Calculated properties

With HSE06 on r²SCAN geometries, we obtain for an O atom (bonded to 1 In, 1 Ga and 2 Zn; 3.48 Å from the defect) at an O vacancy (charge 0; the missing O was bonded to 1 In and 3 Ga; nearest metals Ga at 1.8 Å, Ga at 2.3 Å, Ga at 2.3 Å, In at 2.4 Å and Ga at 3.6 Å) in amorphous form of InGaZnO4 (remark: such values missed their lab check; a learned potential made the glass; it may ionize in a larger cell) a NQCC C_Q for ¹⁷O of 3.80 MHz.